Calculated properties

* scheelite-type MoSrO₄, cobalt-on-molybdenum substitution (Co_Mo), 12.5% Co: r²SCAN (remark: doubtful: the run may have ended in a false, metastable or unconverged electronic or spin state) calculated widest band gap in the vicinity of the Fermi level 1.168 eV, calculated HOMO-LUMO gap 0.000 eV
* HfRu3C (Pm-3m), Ta substituting for Hf, 1 in 8: r2SCAN+SOC substitution energy 1.1 eV
* ZrRhAs (P-62m): PBEsol unit-cell edge length a 6.619 Å, lattice constant c 3.845 Å, crystallographic density D_x 9.189 g/cm³, mean nearest-neighbor separation 2.582 Å, shortest interatomic contact 2.504 Å
* Pb5STe4 (C2/m), neutral Pb vacancy (site 2 of 3), 30-atom cell, from the pure elements: r²SCAN formation energy E_f 2.2 eV
* Cu₄AgTi₃ (Pmm2, No. 25), nickel-on-silver substitution (Ni_Ag), 1 in 4: PBEsol substitution energy -0.6 eV
* HgNaPO₄ (Cmcm, No. 63), arsenic-on-oxygen substitution (As_O) (site 2 of 2), 1 in 16: r2SCAN+D3(BJ) substitution energy 5.2 eV
* YZrBi (I4/mmm), (100) surface, 6.4 Å film: HSE03+SOC calculated electronic band gap 0.0 eV
* KScSe2 (R3m), (11-20) surface, 5.9 Å film: HSE06 E_vac − E_VBM 4.8 eV
* AlAu₄Y₅(110) (P4/mmm, No. 123), 10.1 Å film: GAM work function 3.3 eV
* Pt₄S₄Se₃Te (P3m1, No. 156), gallium-on-platinum substitution (Ga_Pt) (next to 6 Se), 1 in 12: optB88-vdW electronic density of states near the Fermi level (within about 0.4 eV) 0.224 states/eV per atom
* IrPTe (Pmn21): SOGGA (remark: doubtful) mean electronic dielectric constant ε_∞ 18.32, n_avg (long-wavelength limit, mean over directions) 4.281
* NiSbO2 (C2221), (110) surface, 8.8 Å film: PBEsol+U net magnetization 0.2 μB per atom
* Bi₂La₂O₄I₃Br (I4mm, No. 107): evGW0@r2SCAN threshold energy for strong absorption (10 per micrometer) 4.585 eV, optical reflectivity at a wavelength of 589 nm 15.64 %, n at 589 nm 2.308, Im(ñ) at 589 nm 0.000, n at 193 nm 2.950, Im(ñ) at 193 nm 1.494
* Al₄CuNi₄Pt(010) (Amm2, No. 38), 5.7 Å film: HSE06 (remark: doubtful: it includes the strain energy of another functional's geometry) specific surface energy 1.9 J/m2
* RuY₃Mg₇ (P6₃/mmc, No. 194), iridium-on-ruthenium substitution (Ir_Ru), 1 in 4: r²SCAN substitution energy -1.1 eV
* stannite Cu2HgGeS4 (I-42m), Sc substituting for Ge, 1 in 4: optB88-vdW+U calculated widest band gap in the vicinity of the Fermi level 0.638 eV, calculated HOMO-LUMO gap 0.000 eV; vs experimental value: undoped Cu2HgGeS4 (high-temperature orthorhombic, Pmn21): band gap = 1.6 eV
* Ag₃Au (I4/mmm, No. 139): r²SCAN (remark: doubtful) electronic density of states near the Fermi level (within about 0.4 eV) 0.255 states/eV per atom
* GaPd₂Sr (P6₃/mmc, No. 194), neutral interstitial hydrogen atom (Hᵢ), 32-atom cell, from the pure elements: SOGGA (remark: doubtful: it includes the strain energy of another functional's geometry) formation energy E_f -0.6 eV
* Ni₂PO₅ (Fddd, No. 70), neutral antisite nickel on the phosphorus sublattice (Ni_P), 32-atom cell: r²SCAN electronic density of states near the Fermi level (within about 0.4 eV) 0.291 states/eV per atom, spin polarization ratio near the Fermi energy -3.87 %, cell spin magnetic moment 1.337 μ_B, max. atomic spin moment m_s 1.390 μ_B
* In₄PAs₂Sb (I4̄, No. 82), neutral antisite arsenic on the antimony sublattice (As_Sb), 32-atom cell, from the pure elements: r2SCAN+D4 (remark: doubtful: it includes the strain energy of another functional's geometry) formation energy E_f -0.3 eV
* Al4P3N (Pm-3m): PBEsol formation enthalpy -0.2 eV/atom
* Sn₃TiS₈ (R3̄m, No. 166), neutral titanium self-interstitial (Tiᵢ), 24-atom cell: HSEsol (remark: doubtful: a label or description may not fit the structure that was computed) calculated HOMO-LUMO gap 0.000 eV
* Co₄Fe₃(001) (I4/mmm, No. 139), 9.8 Å film: AM05 net magnetization 2.1 μB per atom
* W₃NbS₆Te₂ (Cm, No. 8): rVV10 electronic density of states near the Fermi level (within about 0.4 eV) 0.324 states/eV per atom